HgIn2Se4 (space group I-42m)
functional: r²SCAN
shear modulus: 16 GPa
modulus of elasticity: 40 GPa

Mg<sub>2</sub>CuAgSb<sub>2</sub> (space group I-4c2, No. 120)
functional: r²SCAN
theoretical energy gap: 0.13 eV